DFT results

PET-MAD-S 1.6 (machine-learned potential) gives ordered CdSe0.75Te0.25 (space group R-3m) an atomic volume of 24.2 A^3/atom. DFT-r2SCAN predicts that ordered WGe0.5Si1.5 (space group Amm2) (under biaxial strain of -1.5% in the (100) plane) has a theoretical E_gap of 0.00 eV. DFT-PBEsol gives rutile tin dioxide (space group P4_2/mnm) (+2.4% biaxial strain parallel to (110), zero out-of-plane strain) an E(ε) − E(0) of 21.45 meV per atom and a mean in-plane stress σ_∥ (positive = tensile) of 11.40 GPa. DFT-PBEsol predicts that BaTi2HfO6 (space group P4/mmm) has an enthalpy of formation of -2.83 eV per atom. DFT-PBEsol gives As4 Ge3 (space group P6_3/m) an atomic volume of 26.3 A^3/atom. DFT-PBE gives CsPbCl2Br (space group P4/mmm) (-1% uniaxial strain along [100]) a CBM effective mass of 0.22 m_e. DFT-PBE gives B2 ZnAg (remark: without LO-TO splitting) a highest optical phonon frequency at Γ of 145 1/cm. DFT-PBEsol gives Cl1 In2 P1 Pd3 (space group R3m) (pressurized to 2.5 GPa) a theoretical E_gap of 0.00 eV.